First-principles data

compound & space group & functional & vacuum work function [eV] \\
\hline
(111)-oriented LaAgSb2 surface & P4/nmm & r²SCAN & 3.86 \\